When H interstitial near the o-HfO2(100)/a-SiO2 interface (on the a-SiO2 side, 6.4 Å from interface 1, bonds: 1 O at charge +1, 1 Si at charge -1) is calculated with r²SCAN (remark: one site in one model; a metastable level in HSE06; the H stays a proton, with its electrons on the stack's own atoms; its depth differs with its charge; the same calculation in HSE06 missed its lab check), the defect charge transition energy (0/-1) above the valence band edge of orthorhombic HfO2 is 2.93 eV.